formula & symmetry & case & theory & remark & result \\
\hline
NiCu$_5$Al$_6$ & Cmmm, no. 65 & neutral vacant Cu site (VCu) (site 2 of 3), 36-atom simulation cell, with respect to the elemental phases & DFT-HSE06 & doubtful: it includes the strain energy of another functional's geometry & formation energy -0.09 eV \\
GeS2 & Pc & Ru substituting for Ge (site 5 of 6), 1 in 12 & DFT-PBEsol & doubtful: a label or description may not fit the structure that was computed & mean distance from the doped site to its 4 nearest neighbours 2.234 Å \\
In3Ga2P2Sb3 & Cm & neutral Ga-on-P antisite (next to 4 In), 30-atom cell, from the pure elements & DFT-HSE06 & doubtful: it includes the strain energy of another functional's geometry & formation energy 2.19 eV \\
In4Al3P5Sb2 & Cm & neutral In vacancy (site 3 of 4), 42-atom cell & DFT-r2SCAN & doubtful: the moment doesn't fit the electron count, so bands are partly filled on this k-mesh & net spin moment of the cell 0.877 μB; largest spin moment on one atom 0.106 μB \\
Mg$_2$HfO$_4$(010) surface & C2/m, no. 12 & d$_{slab}$ = 8.2 Å & DFT-HSE06 & - & mean distance to the nearest neighbour 1.937 Å; distance between the film's outermost nuclei 6.916 Å; shortest distance between two atoms 1.875 Å \\
half-Heusler TiPtGe & F-43m & Mo substituting for Pt, 1 in 8 & DFT-r2SCAN & - & lattice constant a 5.969 Å; mean distance from the doped site to its 8 nearest neighbours 2.583 Å; change in volume per atom 1.124 % \\
MgPtZn & F$\bar{4}$3m, no. 216 & - & SevenNet-l3i5 (machine-learned potential) & - & longitudinal speed of sound in a polycrystal 3.642 km/s; transverse speed of sound in a polycrystal 1.172 km/s; elastic Debye temperature 148.6 K \\
In$_2$AlPAs$_2$ & I$\bar{4}$m2, no. 119 & - & DFT-r2SCAN & - & formation energy -0.45 eV/atom \\
Hf$_3$ZrS$_6$Se$_2$ & Pm, no. 6 & neutral S self-interstitial (S$_\text{i}$), calculated in a cell of 24 atoms & rVV10 & - & calculated widest gap near the Fermi level 0.741 eV; calculated gap between filled and empty levels 0.741 eV \\
ZnSiO3 & R32 & neutral H interstitial, 40-atom cell, from the pure elements & PBEsol+D3(BJ) & doubtful: it includes the strain energy of another functional's geometry & formation energy 3.17 eV \\
RbScCr2O8 & C2/m & - & DFT-r2SCAN & - & lattice constant a 9.051 Å; lattice constant b 5.607 Å; lattice constant c 8.099 Å \\
Y2InP & R-3m & neutral P vacancy, 28-atom cell, from the pure elements & vdW-DF3-opt1 & doubtful: it includes the strain energy of another functional's geometry & formation energy 4.08 eV \\
NbIr & P4/mmm & Ca substituting for Nb, 1 in 16 & DFT-r2SCAN & doubtful & substitution energy 1.93 eV \\
Hf$_2$Pt$_3$Pd & - & (110)-oriented film, thickness ~7 Å, Rh replacing the outermost Pd atoms & DFT-PBEsol & - & work function 4.64 eV \\
SrAgZn2In & Imm2 & (100) surface, 8.6 Å film & DFT-PBEsol & - & work function 3.44 eV \\
SnSi$_6$C$_2$Ge$_5$ & P1, no. 1 & neutral vacant Si site (VSi) (site 2 of 6), calculated in a cell of 28 atoms & MS1 & - & density of states within about 0.4 eV of the Fermi level 0.194 states/eV per atom \\